Calculated properties

| formula | space group | case | method | remark | result | measured |
|---|---|---|---|---|---|---|
| monoclinic In1 N3 Sc2 | C2/m | - | GGA-PBEsol | - | computed max. energy gap near E_F 1.117 eV; computed energy gap between occupied and unoccupied states 1.117 eV | - |
| monoclinic ordered Cd0.5Zn0.5WO4 | P2 | - | HSE06@PBE | - | computed max. energy gap near E_F 4.682 eV; computed energy gap between occupied and unoccupied states 4.682 eV | - |
| Ge2SiN4 | Cc | neutral H interstitial, 28-atom cell | optB88-vdW | - | computed max. energy gap near E_F 2.417 eV; computed energy gap between occupied and unoccupied states 0.000 eV | - |
| tetragonal Mg1 O4 Sn3 | I4mm | neutral O vacancy defect, 32-atom cell | HSE06@PBE | - | computed max. energy gap near E_F 0.872 eV; computed energy gap between occupied and unoccupied states 0.872 eV | - |
| rhombohedral Ag1 S2 Sc1 | R3m | neutral Sc vacancy defect, 28-atom cell | MS2 | doubtful: the moment doesn't fit the electron count, so bands are partly filled on this k-mesh | computed max. energy gap near E_F 1.739 eV; computed energy gap between occupied and unoccupied states 0.000 eV | - |
| zinc-blende ZnS | F-43m | Zn-site Cu, 25% Cu | PBE+D3(BJ) | doubtful: the cells may be in different spin or electronic states, so their differences needn't come from the stated change | computed max. energy gap near E_F 1.872 eV | undoped ZnS (sphalerite, F-43m): band gap 3.6 eV (at Γ) |
| In2Ga2AlAs5 | R3m | neutral Al-on-In antisite (site 1 of 2), 40-atom cell | r²SCAN+D3(BJ)-ATM | - | computed max. energy gap near E_F 0.307 eV; computed energy gap between occupied and unoccupied states 0.307 eV | - |
| tetragonal F6 K1 Nb1 | P4_2/mcm | Nb-site Mo, 1 in 4 | GGA-PBEsol | - | computed max. energy gap near E_F 3.881 eV; computed energy gap between occupied and unoccupied states 0.129 eV | - |